According to HSE06 hybrid DFT, a thallium substitutional in diamond cubic silicon [No. 227] (charge 0, spin 1/2, about C3v symmetry, nucleus: Si with 3 Si at 2.32 to 2.35 Å and 1 Tl at 2.53 Å, 4.14 Å from the atom with the most spin, mean of 3 alike) (remark: probably depends on the cell's size; the isotropic part lacks core polarization) has a smallest-magnitude principal value of the ²⁹Si hyperfine tensor of -4.39 MHz, a middle principal silicon-29 HFC value by magnitude of 6.11 MHz and a largest-magnitude principal component of A(²⁹Si) of 6.76 MHz.

According to HSE06 hybrid DFT, substitutional boron on the silicon site in hafnon (hafnium orthosilicate) (charge 0, spin 1/2, about Cs symmetry, nucleus: Si with 4 O at 1.62 to 1.63 Å, 3.2 Å from the atom with the most spin) (remark: the isotropic part lacks core polarization) has a smallest-magnitude principal value of the ²⁹Si hyperfine tensor of 0.12 MHz, a middle principal silicon-29 HFC value by magnitude of 1.16 MHz and a largest-magnitude principal component of A(²⁹Si) of 1.29 MHz.

According to HSE06 hybrid DFT, the phosphorus–vacancy complex (P_Si–V_C) in 4H-silicon carbide (4H polytype, charge +2, spin 1/2, on the quasi-cubic site of C and the quasi-cubic site of Si, about C3v symmetry, nucleus: Si with 4 C at 1.87 to 1.88 Å, 5.16 Å from the atom with the most spin) (remark: the isotropic part lacks core polarization) has a smallest-magnitude principal value of the ²⁹Si hyperfine tensor of -35.2 MHz, a middle principal silicon-29 HFC value by magnitude of -35.2 MHz and a largest-magnitude principal component of A(²⁹Si) of -36.9 MHz.

At the HSE06 hybrid DFT level, B on Si's site in β-Si3N4 [P63/m] (charge 0, spin 1/2, about Cs symmetry, nucleus: Si with 4 N at 1.73 to 1.75 Å, 4.13 Å from the atom with the most spin, mean of 2 alike) (remark: the isotropic part lacks core polarization) shows a smallest-magnitude principal value of the ²⁹Si hyperfine tensor of 0.76 MHz, a middle principal silicon-29 HFC value by magnitude of 1.36 MHz and a largest-magnitude principal component of A(²⁹Si) of 1.48 MHz.

According to HSE06 hybrid DFT, the arsenic–hydrogen complex (As_Si–Hᵢ) in low quartz (silicon dioxide) (charge -1, spin 1/2, about C1 symmetry, nucleus: Si with 4 O at 1.58 to 1.63 Å, 2.94 Å from the atom with the most spin) (remark: this charge is never the stable one; the isotropic part lacks core polarization) has a smallest-magnitude principal value of the ²⁹Si hyperfine tensor of -21.1 MHz, a middle principal silicon-29 HFC value by magnitude of -21.7 MHz and a largest-magnitude principal component of A(²⁹Si) of -27.0 MHz.

At the HSE06 hybrid DFT level, Fe on Si's site in Si2N2O [Cmc21] (charge 0, spin 2, about C1 symmetry, nucleus: Si with 1 O at 1.62 Å and 3 N at 1.72 to 1.73 Å, 3.14 Å from the atom with the most spin) (remark: the isotropic part lacks core polarization) shows a smallest-magnitude principal value of the ²⁹Si hyperfine tensor of -3.53 MHz, a middle principal silicon-29 HFC value by magnitude of -3.77 MHz and a largest-magnitude principal component of A(²⁹Si) of -5.72 MHz.

According to HSE06 hybrid DFT, the silicon–vacancy complex (Si_Hf–V_Hf) in monoclinic hafnia [No. 14] (charge -3, spin 1/2, about C1 symmetry, nucleus: Si with 4 O at 1.58 to 1.72 Å and 1 Hf at 2.84 Å, part of the defect, 3.41 Å from the atom with the most spin) (remark: the isotropic part lacks core polarization) has a smallest-magnitude principal value of the ²⁹Si hyperfine tensor of -0.36 MHz, a middle principal silicon-29 HFC value by magnitude of 0.70 MHz and a largest-magnitude principal component of A(²⁹Si) of 0.79 MHz.

According to HSE06 hybrid DFT, the phosphorus–vacancy complex (P_Si–V_Si) in zinc blende GeSi [No. 216] (an ordered alloy, charge 0, spin 1/2, about C1 symmetry, nucleus: Si with 4 Ge at 2.39 to 2.42 Å, 5.91 Å from the atom with the most spin) (remark: the ground state is unsure; the isotropic part lacks core polarization) has a smallest-magnitude principal value of the ²⁹Si hyperfine tensor of -11.6 MHz, a middle principal silicon-29 HFC value by magnitude of -12.0 MHz and a largest-magnitude principal component of A(²⁹Si) of -24.1 MHz.